DFT results

Q: What does DFT (r2SCAN) give for a neutral O vacancy (V_O) in ordered Ba₀.₅Sr₁.₅GaNbO₆ (P4/nmm, tetragonal)?
A: The change of the net moment by a vacancy is 0.00 μB.

Task: estimate the DFT (r2SCAN) result for a neutral O vacancy (V_O) in AgZn₆Al₁₇O₃₂ (silver zinc aluminum oxide) (P-42m, tetragonal).
Answer: change of the net moment by a vacancy 0.00 μB

Task: estimate the DFT (r2SCAN) result for a neutral Cu vacancy (V_Cu) in CuAlSn₂As₄ (copper aluminum tin arsenide) (I-4, tetragonal).
Answer: change of the net moment by a vacancy 0.00 μB

Task: estimate the DFT (r2SCAN) result for a neutral O vacancy in BaSr3Mn2Ti2O12 (Pmmm).
Answer: change of the net moment by a vacancy 0.00 μB

Q: What does r2SCAN+rVV10 give for a neutral Cu vacancy (V_Cu) in CuHfKSe₂Te (Cmcm, orthorhombic)?
A: The change of the net moment by a vacancy is 0.00 μB.

Q: What does DFT (r2SCAN) give for a neutral N vacancy (V_N) in Al₃In₅N₁₀SnZn (P1, triclinic) (remark: unsure)?
A: The change of the net moment by a vacancy is 0.00 μB.

Q: What does DFT (r2SCAN) give for a neutral Ni vacancy (V_Ni) in half-Heusler GeNiZr (F-43m, cubic)?
A: The change of the net moment by a vacancy is 0.00 μB.

Task: estimate the r2SCAN+rVV10 result for a neutral Li vacancy in LiAlTe2 (I-42d).
Answer: change of the net moment by a vacancy 0.88 μB

Q: What does DFT (PBEsol) give for a neutral O vacancy (V_O) in LuBiO₂ (lutetium bismuth oxide) (R-3m, rhombohedral)?
A: The change of the net moment by a vacancy is 0.00 μB.

Task: estimate the r2SCAN+rVV10 result for a neutral Te vacancy (V_Te) in Ba₄Bi₃KSr₃Te₃ (R3, rhombohedral).
Answer: change of the net moment by a vacancy 0.00 μB

Q: What does DFT (r2SCAN) give for a neutral N vacancy (V_N) in ScMn₂N (scandium manganese nitride) (P4/nmm, tetragonal)?
A: The change of the net moment by a vacancy is 0.53 μB.

Q: What does DFT (r2SCAN) give for a neutral Ti vacancy (V_Ti) in Cs₈GeHf₂O₃₅TeTi₁₁Zr₂ (P1, triclinic)?
A: The change of the net moment by a vacancy is 0.00 μB.

Task: estimate the DFT (r2SCAN) result for a neutral Al vacancy (V_Al) in Al₂Ti₈N₇ (aluminum titanium nitride) (R-3m, rhombohedral).
Answer: change of the net moment by a vacancy 0.00 μB

Task: estimate the DFT (r2SCAN) result for a neutral N vacancy in Ti13Ta2NbN16 (P4/mmm).
Answer: change of the net moment by a vacancy 0.00 μB

Task: estimate the DFT (r2SCAN) result for a neutral Ag vacancy in Ba8Ag2As2Se3S (P-4m2).
Answer: change of the net moment by a vacancy 1 μB

Q: What does DFT (r2SCAN) give for a neutral N vacancy in CoAl32N31 (P-43m)?
A: The change of the net moment by a vacancy is 1 μB.